First-principles data

## BeZn2S2Se (space group #119)
PET-OMAD-S+D3(BJ) (machine-learned potential) results
bulk modulus: 82 GPa

## ordered RbSi0.5Ge0.5H3 (space group #6)
N12 results
bulk modulus: 10 GPa

## ZnScGaSe3Te (space group #1)
SevenNet-l3i5 (machine-learned potential) results
bulk modulus: 26 GPa

## CoMgSb (space group #216)
HSE06 results
bulk modulus: 99 GPa

## Ga7As6P (space group #119)
PET-MAD-S 1.6+D3(BJ) (machine-learned potential) results
bulk modulus: 67 GPa

## Al5As3Se3 (space group Pmm2)
PBEsol results
bulk modulus: 48 GPa

## ScAs3Te6 (space group #160)
LDA results
bulk modulus: 43 GPa

## B4N2PAs (space group #160)
PBEsol results
bulk modulus: 206 GPa

## ordered Sn0.25Si0.625Ge0.125 (space group #6)
PET-OMat-S (machine-learned potential) results
bulk modulus: 65 GPa

## NbCuAg (space group #194)
MACE-MPA-0 (machine-learned potential) results
bulk modulus: 166 GPa

## MgCd2ZnTe4 (space group Cm)
BEEF-vdW results
bulk modulus: 34 GPa

## Ta4V2N3 (space group #12)
PBEsol results
bulk modulus: 293 GPa

## MoMn2Si (space group #225)
PET-OMAD-S (machine-learned potential) results
bulk modulus: 265 GPa

## Cd2Zn5Se7 (space group #160)
PET-MAD-S 1.6 (machine-learned potential) results
bulk modulus: 56 GPa

## VCo3Se4 (space group P-43m)
LDA results
bulk modulus: 65 GPa

## InAl4BP6 (space group #156)
SevenNet-0 (machine-learned potential) results
bulk modulus: 80 GPa

## ordered Ca2SnSe2.5S0.5 (space group #5)
PBEsol results
bulk modulus: 54 GPa

## ordered HgS0.8Te0.2 (space group #156)
MACE-MPA-0 (machine-learned potential) results
bulk modulus: 43 GPa

## SnSi11 (space group P-4m2)
GFN1-xTB (tight binding) results
bulk modulus: 82 GPa

## CaAgI5Br (space group P1)
PET-OMAD-S (machine-learned potential) results
bulk modulus: 15 GPa

## InGa5AlSb7 (space group #160)
PBEsol results
bulk modulus: 50 GPa

## BeZn3SSe3 (space group #156)
PBEsol results
bulk modulus: 71 GPa

## TiAuAl2 (space group P4/mmm)
HSE06 results
bulk modulus: 136 GPa

## Sc2Si (space group #140)
PBEsol results
bulk modulus: 86 GPa

## VAs4 (space group #15)
PET-OMat-S (machine-learned potential) results
bulk modulus: 73 GPa

## Zr3Cu2AuGa3Sn3 (space group P-1)
MACE-MPA-0 (machine-learned potential) results
bulk modulus: 104 GPa

## BaLa2Hg3 (space group P4/mmm)
HSE06 results
bulk modulus: 41 GPa

## Sr2AgAs (space group #225)
MACE-MPA-0 (machine-learned potential) results
bulk modulus: 30 GPa

## ordered Hg0.5Zn0.5Se0.5Te0.5 (space group #160)
PBEsol results
bulk modulus: 48 GPa

## ordered InP0.2As0.4Sb0.4 (space group #44)
PET-MAD-S 1.6 (machine-learned potential) results
bulk modulus: 51 GPa

## Ti3Ta2NbCu3Ru3 (space group Cmm2)
PBEsol results
bulk modulus: 207 GPa

## AuAg2Zn (space group #139)
PET-OMAD-S (machine-learned potential) results
bulk modulus: 122 GPa